Crystal; Symmetry; Method; Remark; Magnetic moment [μB/atom]
rhombohedral KYHf3CN4; R-3m, rhombohedral; r2SCAN; -; 0.00
AlCrP2O2N4; Cm; r2SCAN; -; 0.00
tetragonal Hf2Si; I4/mcm, tetragonal; r2SCAN; -; 0.00
trigonal CoNi3Be5; P3m1, trigonal; r2SCAN; -; 0.00
trigonal GdYO2Se; P3m1, trigonal; r2SCAN; -; 0.00
tetragonal Fe3Cu3Zn2; P4/mmm, tetragonal; r2SCAN; -; 1.05
mitrofanovite Pt3Te4; -; r²SCAN+D4; -; 0.00
Ti2In5; P4/mbm; r2SCAN; -; 0.00
OsPtP4; P21/c; r2SCAN; -; 0.00
LiNbMoO6; Pbcn; r²SCANh; -; 0.00
rhombohedral ThVN3; R3c, rhombohedral; r2SCAN; -; 0.00
cubic Mg7AlTi16O32; P-43m, cubic; r2SCAN; -; 0.02
tetragonal Hf3Nb7Cu4; P4/mmm, tetragonal; r2SCAN; -; 0.02
rhombohedral Ca3Y2Te3Se2; R3m, rhombohedral; r2SCAN; -; 0.00
hexagonal Co2Al5; P63/mmc, hexagonal; r2SCAN; -; 0.00
orthorhombic ScCoB2; Cmcm, orthorhombic; PBEsol; -; 0.00
cubic Ti4Cu2O; Fd-3m, cubic; r2SCAN; the magnetic order is undecided; 0.32
cubic La3Ga3Al2O12; Ia-3d, cubic; r2SCAN; -; 0.00
cubic BeMoO4; F-43m, cubic; HSE06; -; 0.00
trigonal Mo2SiSe4S2; P-3m1, trigonal; HSE06+D3; -; 0.00
LiBaAgSiTe4; I-4; HSE06+D3; -; 0.00
2H-NbTe2; P63/mmc, hexagonal; r²SCAN+rVV10; the magnetic order is undecided; 0.00
monoclinic GeSiF6; C2/c, monoclinic; r²SCAN+rVV10; -; 0.00
monoclinic MnVO3; Cc, monoclinic; r²SCAN+U; -; 0.00
orthorhombic ZrSnO4; Pmmm, orthorhombic; r2SCAN; -; 0.00
Ni2InGa; P-6m2; r2SCAN; -; 0.00
tetragonal CsCuZnTe2; I-4m2, tetragonal; r2SCAN; -; 0.00
hexagonal KNbS2; P63/mmc, hexagonal; r²SCANh; -; 0.00
cubic TiRuIrAl; F-43m, cubic; r2SCAN; -; 0.00
hexagonal ScHS; P63/mmc, hexagonal; r2SCAN; -; 0.00
tetragonal Pt2TiO6; P42/mnm, tetragonal; r²SCAN+U; -; 0.00
CsB2PO6; C2/c; r2SCAN; -; 0.00